r2SCAN+rVV10 run on Be2CON2 in R-3m finished: formation energy = -1.39 eV atom⁻¹
r2SCAN+U run on La2Ni2O5 in C2/c finished: formation energy = -2.55 eV atom⁻¹
r2SCAN+rVV10 run on GeV2S7 in P-1 finished: formation energy = -0.73 eV atom⁻¹
r2SCAN+rVV10 run on Ag2TaNbTe5 in P1 finished: formation energy = -0.27 eV atom⁻¹